Computed values

Task: estimate the PBE result for dolomite-type MgCdC2O6 in R-3 ((0001) in-plane biaxial strain of -1%).
Answer: lattice strain Δd/d0 of the (0001) planes 1.121 %

Q: What does PBE give for delafossite CuInO2 in R-3m ((0001) in-plane biaxial strain of +1.5%)?
A: The lattice strain Δd/d0 of the (0001) planes is -0.915 %.

Task: estimate the PBE result for NbMoN2 in P6_3/mmc ((0001) in-plane biaxial strain of -1.5%).
Answer: lattice strain Δd/d0 of the (0001) planes 0.674 %

Q: What does PBE+D3(BJ) give for VSn2S6 in P-3m1 ((0001) in-plane biaxial strain of -1%)?
A: The lattice strain Δd/d0 of the (0001) planes is 0.942 %.

Q: What does PBE give for MgZn2O3 in P3m1 ((0001) in-plane biaxial strain of +0.75%)?
A: The lattice strain Δd/d0 of the (0001) planes is -0.750 %.

Q: What does r2SCAN give for SnSi4C in P3m1 ((0001) in-plane biaxial strain of -1.6%)?
A: The lattice strain Δd/d0 of the (0001) planes is 0.760 %.

Q: What does PBE+D3(BJ) give for Mo2VReS8 in P-6m2 (-1% biaxial strain in the (0001) plane)?
A: The lattice strain Δd/d0 of the (0001) planes is 0.481 %.

Q: What does PBE+D3(BJ) give for ordered HfS0.5Se1.5 in P3m1 ((0001) in-plane biaxial strain of -0.5%)?
A: The lattice strain Δd/d0 of the (0001) planes is 0.193 %.

Q: What does r2SCAN give for wurtzite GaP in P63mc (-1.5% biaxial strain in the (0001) plane)?
A: The lattice strain Δd/d0 of the (0001) planes is 0.537 %.

Q: What does PBEsol give for ordered Na0.5Li0.5S in P3m1 ((0001) in-plane biaxial strain of +0.5%)?
A: The lattice strain Δd/d0 of the (0001) planes is -0.164 %.

Q: What does LDA give for Fe3Co3Si2 in R3m ((0001) in-plane biaxial strain of +0.5%)?
A: The lattice strain Δd/d0 of the (0001) planes is -0.320 %.

Task: estimate the PBE result for ordered Ge1.5Si1.5N4 in P-6 ((0001) in-plane biaxial strain of +1.5%).
Answer: lattice strain Δd/d0 of the (0001) planes -0.558 %